At the SevenNet-l3i5 (machine-learned potential) level, BiFe2LaO6 (R32) shows a volume of 12.4 Å³ per atom.
At the PBE0@PBE level, OSeSr2 (R-3m) (fixed Sr2OTe cell) shows a theoretical smallest direct gap of 3.317 eV.
According to DFT-r2SCAN, In4N7Y3 (C2/m) has a volume of 13.5 Å³ per atom.
At the DFT-r2SCAN level, NiPt (P-6m2) (remark: doubtful) shows a mean Fermi velocity of 3.008 10⁵ m/s.
At the DFT-PBE level, Ge3Si7 (R3m) (+3% biaxial strain in the (0001) plane) shows a lattice constant a of 4.038 Å, a lattice constant c of 47.50 Å, a density of 3.078 g/cm³, a mean distance to the nearest neighbour of 2.405 Å, a shortest distance from Si to its first shell of neighbours of 2.367 Å and a longest distance from Si to its first shell of neighbours of 2.460 Å.
According to DFT (LDA), Al3GaO6 (R3) (at 8 GPa) has a volume of 8.5 Å³ per atom.
At the DFT (LDA) level, CoNi2Pd (R3m) shows a theoretical band gap of 0.00 eV.
According to PET-OMAD-S (machine-learned potential), AlNTa (P4/nmm) has a lowest optical phonon at the zone centre (negative if imaginary) of 76.27 cm⁻¹.
At the DFT-PBEsol level, HfO12Pb4Sn2Zr (Amm2) (-1% equibiaxial strain in (100)) shows a volume of 13.8 Å³ per atom.
At the PET-MAD-S 1.6+D3(BJ) (machine-learned potential) level, InN2Y (R-3m) shows a volume of 13.4 Å³ per atom.
At the DFT-PBE level, 4H-SZn (P63mc configuration 2 prior to optimization) shows an energy relative to the P63mc (form 1) structure of 0.87 meV/atom.
At the DFT (LDA) level, BaO6SrZr2 (Imm2) shows an electron effective mass of 0.63 electron masses.